Simulation summary

At the PBE0-D3(BJ)//ωB97X-D3(BJ) level, the electron-impact fragmentation of CoOCl gas into the cation CoCl⁺ and the atomic anion O⁻ (remark: not checked against measurements) shows a thermodynamic energy threshold E_thr at 0 K of 11.37 eV.

According to r2SCAN-D4//ωB97X-D3(BJ), the gas-phase dissociative ionization e⁻ + Ti(OEt) → Ti + OEt⁺ (rearranged) + 2 e⁻ (remark: not checked against measurements; a ground state's spin is unsure) has a thermodynamic energy threshold E_thr at 0 K of 10.95 eV.

According to ωB97M-V//ωB97X-D3(BJ), dissociative ionization of gas-phase CoCl2(NH3) by electron impact to give CoCl(NH3)⁺ + Cl + 2e⁻ (remark: not checked against measurements) has a thermodynamic energy threshold E_thr at 0 K of 11.05 eV.

At the r2SCAN-D4//ωB97X-D3(BJ) level, the gas-phase dissociative ionization e⁻ + MoCp(allyl)(CO)2 → MoCp(allyl)(CO)⁺ + CO + 2 e⁻ (remark: not checked against measurements) shows a thermodynamic energy threshold E_thr at 0 K of 8.61 eV.

At the CCSD(T)//ωB97X-D3(BJ) level, the gas-phase dissociative electron attachment e⁻ + ZrCpBr → ZrBr + Cp⁻ (remark: not checked against measurements; a ground state's spin is unsure) shows a thermodynamic energy threshold E_thr at 0 K of 3.43 eV.

At the B2GP-PLYP-D3(BJ)//ωB97X-D3(BJ) level, the gas-phase dissociative electron attachment e⁻ + ScCl2(OEt) → ScCl2 + OEt⁻ (remark: not checked against measurements) shows a thermodynamic energy threshold E_thr at 0 K of 3.70 eV.

According to r2SCAN-D4//ωB97X-D3(BJ), the gas-phase dissociative ionization e⁻ + Cu(hfac)(vtms) → Cu(vtms)⁺ (rearranged) + hfac + 2 e⁻ (hfac: hexafluoroacetylacetonato, vtms: vinyltrimethylsilane) (remark: not checked against measurements) has a thermodynamic energy threshold E_thr at 0 K of 10.88 eV.

According to PBE0-D3(BJ)//ωB97X-D3(BJ), the gas-phase dissociative ionization e⁻ + ZrF(OH)3 → Zr(OH)3 + F⁺ + 2 e⁻ (remark: not checked against measurements) has a thermodynamic energy threshold E_thr at 0 K of 23.97 eV.

At the PBE0-D3(BJ)//ωB97X-D3(BJ) level, the gas-phase dissociative ionization e⁻ + TeCl(NHMe) → Te(NHMe)⁺ + Cl + 2 e⁻ (remark: not checked against measurements; a ground state's spin is unsure) shows a thermodynamic energy threshold E_thr at 0 K of 10.54 eV.

At the PBE0-D3(BJ)//ωB97X-D3(BJ) level, dissociative electron capture by gaseous IrI(CO)3 to give Ir(CO)3 + I⁻ (remark: not checked against measurements) shows a thermodynamic energy threshold E_thr at 0 K of 0.03 eV.

At the B2GP-PLYP-D3(BJ)//ωB97X-D3(BJ) level, the gas-phase reaction e + MoO3 → MoO2 + O⁺ + 2e (remark: not checked against measurements) shows a thermodynamic energy threshold E_thr at 0 K of 19.77 eV.

According to PBE0-D3(BJ)//ωB97X-D3(BJ), the gas-phase dissociative electron attachment e⁻ + InMe2(acac) → InMe(acac)⁻ + CH3 (acac: acetylacetonato) (remark: not checked against measurements) has a thermodynamic energy threshold E_thr at 0 K of 1.26 eV.